Computed values

HfO2 with a largely disordered Be3Nb metal gate, with 2 O/nm² at the interface by r²SCAN (remark: a learned potential made the glass; this method failed its lab check) -> effective work function 3.854 eV
HfO2 with a crystalline MoTaC2 metal gate, with 4.5 O/nm² at the interface by r²SCAN (remark: a learned potential made the glass; this method failed its lab check) -> effective work function 4.075 eV
ZrO2 with a crystalline Mo3Ta metal gate, with 4.5 O/nm² at the interface by r²SCAN (remark: a learned potential made the glass; this method failed its lab check) -> effective work function 3.919 eV
HfO2 with an In3Pd metal gate by r²SCAN (remark: a learned potential made the glass; this method failed a lab check: effective work function on HfO₂) -> effective work function 4.065 eV
SiO2 with a Sr3Mo metal gate by r²SCAN (remark: a learned potential made the glass) -> effective work function 3.061 eV, work function of the parted electrode 2.521 eV
ZrO2 with a VW metal gate by r²SCAN (remark: a learned potential made the glass; this method failed a lab check: effective work function on HfO₂) -> effective work function 3.900 eV
HfO2 with a CoGa metal gate by r²SCAN (remark: a learned potential made the glass; this method failed a lab check: effective work function on HfO₂) -> effective work function 3.884 eV
HfSiO4 with a Pt3Ru metal gate by r²SCAN (remark: a learned potential made the glass; this method failed a lab check: effective work function on HfO₂) -> effective work function 5.476 eV
crystalline Ti3Nb on amorphous ZrO2 with 7 O/nm² between them by r²SCAN (remark: a learned potential made the glass; this method failed its lab check) -> effective work function 3.685 eV
ZrO2 with a crystalline HfW metal gate, with 2 O/nm² at the interface by r²SCAN (remark: a learned potential made the glass; this method failed its lab check) -> effective work function 3.792 eV
crystalline Ti3TaC4 on amorphous Al2O3 with 7 O/nm² between them by r²SCAN (remark: a learned potential made the glass; this method failed its lab check) -> effective work function 4.266 eV
HfO2 with a largely disordered Ti3Cd metal gate, with 7 O/nm² at the interface by r²SCAN (remark: a learned potential made the glass; this method failed its lab check) -> effective work function 3.635 eV